Simulation summary

According to PBE, ordered Ga₀.₅Al₀.₅Sb in P4̄m2 has a calculated lowest direct bandgap of 0.344 eV.

At the revPBE level, CsCd₄As₃ in P4/mmm shows a calculated lowest direct bandgap of 0.314 eV.

According to PBE, 3R-CuAlO₂ has a calculated lowest direct bandgap of 0.868 eV.

According to PBE0@PBE, ordered W₀.₅Mo₀.₅O₃ in P4mm (at a pressure of 6 GPa) has a calculated lowest direct bandgap of 2.443 eV.

At the PBE level, Pb₃Zr₂O₇ in I4/mmm (at a pressure of 3 GPa) shows a calculated lowest direct bandgap of 2.023 eV.

According to GW (G0W0 from PBE), ZrPCl in P3m1 has a calculated lowest direct bandgap of 2.506 eV.

According to HSE06@PBE, a 2D form of ordered In₀.₅Ga₀.₅Se (+1% equibiaxial in-plane strain) has a calculated lowest direct bandgap of 2.458 eV.

According to HSE06@PBE, a 2D form of GeSb₂Se₂Te₂ (in-plane uniaxial ε = -2%, ⊥ shortest lattice translation) has a calculated lowest direct bandgap of 1.029 eV.

At the PBEsol level, SiWO5 in I4mm (at 8 GPa) shows a calculated lowest direct bandgap of 1.919 eV.

At the PBE level, BaPbS₂ in R3̄m (uniaxial strain ε = -2% along [112̄0]) shows a calculated lowest direct bandgap of 1.778 eV.

At the HSE06@PBE level, Li₂TaSbO₆ in P4/m (at a pressure of 6 GPa) shows a calculated lowest direct bandgap of 4.293 eV.

At the r2SCAN level, ordered AlTe₀.₂₅Se₀.₂₅S₀.₅ in P3m1 shows a calculated lowest direct bandgap of 1.630 eV.

At the PBE0@PBE level, Li₈HfO₆ in R3̄ shows a calculated lowest direct bandgap of 8.161 eV.

At the LAK level, Cd₂HgS₃ in I4̄m2 ((001) plane strained biaxially by +2%) shows a calculated lowest direct bandgap of 0.958 eV.

At the HSE06@PBE level, W2Mo2S5Se3 in Pm (-2.4% uniaxial strain along [100]) shows a calculated lowest direct bandgap of 1.651 eV.

At the PBE+D3 level, Ba2CaAs2 in Cmc21 (+1.2% biaxial strain in the (001) plane) shows a calculated lowest direct bandgap of 1.069 eV.